{"formula": "NaPbAs", "sg": "P6_3mc", "xc": "r²SCAN", "lightest principal electron mass [m_0]": 0.22, "electron effective mass in the heaviest direction [m_0]": 0.32, "DOS effective mass of electrons mde [m_0]": 0.83, "energy separation to the next conduction band at the CBM [eV]": 1.32, "smallest vertical gap to the next band up among states near the conduction band edge [eV]": 0.91, "hole effective mass in the lightest direction [m_0]": 0.17}
{"formula": "AgCuTeBr6", "sg": "R3", "xc": "r2SCAN+D4", "lightest principal electron mass [m_0]": 2.43, "electron effective mass in the heaviest direction [m_0]": 3.69, "DOS effective mass of electrons mde [m_0]": 10.13, "energy separation to the next conduction band at the CBM [eV]": 0.29, "smallest vertical gap to the next band up among states near the conduction band edge [eV]": 0.04, "hole effective mass in the lightest direction [m_0]": 2.10}
{"formula": "Ca2CdP2", "sg": "Cmc2_1", "xc": "r²SCAN", "lightest principal electron mass [m_0]": 0.20, "electron effective mass in the heaviest direction [m_0]": 1.37, "DOS effective mass of electrons mde [m_0]": 0.76, "energy separation to the next conduction band at the CBM [eV]": 1.03, "smallest vertical gap to the next band up among states near the conduction band edge [eV]": 0.00, "splitting between the spin-up and spin-down conduction band minima [eV]": 0.00}
{"formula": "Tl4OBr2", "sg": "P2_1/m", "xc": "r²SCAN", "lightest principal electron mass [m_0]": 0.17, "electron effective mass in the heaviest direction [m_0]": 0.40, "DOS effective mass of electrons mde [m_0]": 0.28, "energy separation to the next conduction band at the CBM [eV]": 0.54, "smallest vertical gap to the next band up among states near the conduction band edge [eV]": 0.40, "splitting between the spin-up and spin-down conduction band minima [eV]": 0.00}
{"formula": "BiCl", "sg": "C2/m", "xc": "PBE+D3", "lightest principal electron mass [m_0]": 0.14, "electron effective mass in the heaviest direction [m_0]": 1.81, "DOS effective mass of electrons mde [m_0]": 0.27, "energy separation to the next conduction band at the CBM [eV]": 0.09, "smallest vertical gap to the next band up among states near the conduction band edge [eV]": 0.01, "hole effective mass in the lightest direction [m_0]": 0.13}
{"formula": "ZrICl", "sg": "C2/m", "xc": "r²SCAN", "lightest principal electron mass [m_0]": 0.44, "DOS effective mass of electrons mde [m_0]": 6.92, "energy separation to the next conduction band at the CBM [eV]": 0.81, "smallest vertical gap to the next band up among states near the conduction band edge [eV]": 0.51, "hole effective mass in the lightest direction [m_0]": 0.90, "highest hole effective mass in any crystal direction [m_0]": 2.09}
{"formula": "YSeI", "sg": "Pmmn", "xc": "r2SCAN+rVV10", "lightest principal electron mass [m_0]": 0.62, "electron effective mass in the heaviest direction [m_0]": 1.58, "DOS effective mass of electrons mde [m_0]": 1.66, "energy separation to the next conduction band at the CBM [eV]": 0.45, "smallest vertical gap to the next band up among states near the conduction band edge [eV]": 0.00, "hole effective mass in the lightest direction [m_0]": 0.76}
{"formula": "AgSbS2", "sg": "C2/c", "xc": "r²SCAN", "lightest principal electron mass [m_0]": 0.18, "electron effective mass in the heaviest direction [m_0]": 1.46, "DOS effective mass of electrons mde [m_0]": 1.04, "energy separation to the next conduction band at the CBM [eV]": 0.32, "smallest vertical gap to the next band up among states near the conduction band edge [eV]": 0.02, "hole effective mass in the lightest direction [m_0]": 0.21}
{"formula": "CsYTe2", "sg": "R-3m", "xc": "r2SCAN+rVV10", "lightest principal electron mass [m_0]": 0.45, "electron effective mass in the heaviest direction [m_0]": 8.20, "DOS effective mass of electrons mde [m_0]": 1.98, "energy separation to the next conduction band at the CBM [eV]": 0.34, "smallest vertical gap to the next band up among states near the conduction band edge [eV]": 0.25, "hole effective mass in the lightest direction [m_0]": 0.43}
{"formula": "TcAlGe", "sg": "C2/m", "xc": "r²SCAN", "lightest principal electron mass [m_0]": 0.41, "electron effective mass in the heaviest direction [m_0]": 0.83, "DOS effective mass of electrons mde [m_0]": 0.82, "energy separation to the next conduction band at the CBM [eV]": 1.03, "smallest vertical gap to the next band up among states near the conduction band edge [eV]": 0.71, "hole effective mass in the lightest direction [m_0]": 0.38}
{"formula": "InBr", "sg": "P2_13", "xc": "a calculation of effective masses (r2SCAN on HSE06+D3's structure, without spin-orbit coupling)", "lightest principal electron mass [m_0]": 0.75, "electron effective mass in the heaviest direction [m_0]": 0.75, "DOS effective mass of electrons mde [m_0]": 3.96, "energy separation to the next conduction band at the CBM [eV]": 0.00, "smallest vertical gap to the next band up among states near the conduction band edge [eV]": 0.00, "avg. mh* [m_0]": 0.84}
{"formula": "CaIn2O4", "sg": "C2/m", "xc": "r²SCAN", "lightest principal electron mass [m_0]": 0.308, "electron effective mass in the heaviest direction [m_0]": 0.404, "DOS effective mass of electrons mde [m_0]": 0.334, "energy separation to the next conduction band at the CBM [eV]": 3.18, "hole effective mass in the lightest direction [m_0]": 0.904, "highest hole effective mass in any crystal direction [m_0]": 8.531}
{"formula": "ScInS2Cl2", "sg": "Pmmn", "xc": "r²SCAN", "lightest principal electron mass [m_0]": 1.20, "DOS effective mass of electrons mde [m_0]": 6.28, "energy separation to the next conduction band at the CBM [eV]": 0.01, "smallest vertical gap to the next band up among states near the conduction band edge [eV]": 0.00, "hole effective mass in the lightest direction [m_0]": 0.35, "DOS effective mass md* for holes [m_0]": 1.68}
{"formula": "Cs2HgO2", "sg": "I4/mmm", "xc": "r²SCAN", "lightest principal electron mass [m_0]": 0.55, "electron effective mass in the heaviest direction [m_0]": 1.65, "DOS effective mass of electrons mde [m_0]": 2.98, "energy separation to the next conduction band at the CBM [eV]": 1.70, "smallest vertical gap to the next band up among states near the conduction band edge [eV]": 1.35, "hole effective mass in the lightest direction [m_0]": 1.90}
{"formula": "BaAu2GeSe4", "sg": "I222", "xc": "GGA-PBE", "lightest principal electron mass [m_0]": 0.45, "electron effective mass in the heaviest direction [m_0]": 0.64, "DOS effective mass of electrons mde [m_0]": 0.52, "energy separation to the next conduction band at the CBM [eV]": 1.60, "smallest vertical gap to the next band up among states near the conduction band edge [eV]": 1.42, "hole effective mass in the lightest direction [m_0]": 0.33}
{"formula": "GeAsP", "sg": "Pmc2_1", "xc": "r²SCAN", "lightest principal electron mass [m_0]": 0.39, "electron effective mass in the heaviest direction [m_0]": 1.01, "DOS effective mass of electrons mde [m_0]": 2.55, "energy separation to the next conduction band at the CBM [eV]": 0.50, "smallest vertical gap to the next band up among states near the conduction band edge [eV]": 0.00, "hole effective mass in the lightest direction [m_0]": 0.54}
{"formula": "rock-salt CaTe", "sg": "Fm-3m", "xc": "a calculation of effective masses (r2SCAN on HSE06's structure, without spin-orbit coupling)", "lightest principal electron mass [m_0]": 0.37, "electron effective mass in the heaviest direction [m_0]": 0.37, "DOS effective mass of electrons mde [m_0]": 0.97, "energy separation to the next conduction band at the CBM [eV]": 2.10, "smallest vertical gap to the next band up among states near the conduction band edge [eV]": 2.04, "avg. mh* [m_0]": 0.61}
{"formula": "BiIBrCl", "sg": "Pnma", "xc": "r2SCAN+D3", "lightest principal electron mass [m_0]": 0.25, "electron effective mass in the heaviest direction [m_0]": 4.71, "DOS effective mass of electrons mde [m_0]": 2.27, "energy separation to the next conduction band at the CBM [eV]": 0.01, "smallest vertical gap to the next band up among states near the conduction band edge [eV]": 0.00, "hole effective mass in the lightest direction [m_0]": 1.18}
{"formula": "CdAlSbSe", "sg": "Pmn2_1", "xc": "r2SCAN+rVV10", "lightest principal electron mass [m_0]": 0.11, "electron effective mass in the heaviest direction [m_0]": 0.13, "DOS effective mass of electrons mde [m_0]": 0.12, "energy separation to the next conduction band at the CBM [eV]": 0.81, "smallest vertical gap to the next band up among states near the conduction band edge [eV]": 0.72, "hole effective mass in the lightest direction [m_0]": 0.13}
{"formula": "AuI", "sg": "Cmme", "xc": "r²SCAN", "lightest principal electron mass [m_0]": 0.37, "electron effective mass in the heaviest direction [m_0]": 1.13, "DOS effective mass of electrons mde [m_0]": 1.51, "energy separation to the next conduction band at the CBM [eV]": 0.06, "smallest vertical gap to the next band up among states near the conduction band edge [eV]": 0.00, "hole effective mass in the lightest direction [m_0]": 0.25}
{"formula": "defect chalcopyrite ZnAl2Te4", "xc": "r²SCAN", "lightest principal electron mass [m_0]": 0.29, "electron effective mass in the heaviest direction [m_0]": 0.33, "DOS effective mass of electrons mde [m_0]": 0.626, "energy separation to the next conduction band at the CBM [eV]": 0.33, "hole effective mass in the lightest direction [m_0]": 0.71, "highest hole effective mass in any crystal direction [m_0]": 0.716}
{"formula": "Ag2Cd5In4Se12", "sg": "P2_1", "xc": "r2SCAN+rVV10", "lightest principal electron mass [m_0]": 0.12, "electron effective mass in the heaviest direction [m_0]": 0.12, "DOS effective mass of electrons mde [m_0]": 0.11, "energy separation to the next conduction band at the CBM [eV]": 1.24, "smallest vertical gap to the next band up among states near the conduction band edge [eV]": 1.08, "splitting between the spin-up and spin-down conduction band minima [eV]": 0.00}